We ran r2SCAN meta-GGA on a neutral C interstitial in V2MoFe (P4/mmm) (32-atom cell) (remark: doubtful: the average over energy may be far from the value at the Fermi level itself, and can even change the other way) and found that its average DOS within approximately ±0.4 eV of the Fermi level is 0.626 states/eV per atom.
We ran DFT (PBEsol) on the (110) surface of Hf3ZrRh2 (P4/mmm) (9.2 Å film) and found that its γ_surf is 1.78 J m-2.
We ran PET-OMat-S (machine-learned potential) on tetragonal NiRh3 (I4/mmm, no. 139) and found that its Voigt–Reuss–Hill shear modulus is 121.3 GPa, its aggregate Young's modulus Y (VRH) is 310.3 GPa, its C11 is 344.6 GPa, its C12 is 183.2 GPa, its C13 is 177.1 GPa and its C33 is 348.4 GPa.
When Mo substituting for Ti in half-Heusler TiPtGe (F-43m) (1 in 8) is calculated with DFT-LDA (remark: doubtful: the moment doesn't fit the electron count, so bands are partly filled on this k-mesh), the calculated largest energy gap near the Fermi level is 0.662 eV and the calculated occupied-unoccupied gap is 0.000 eV.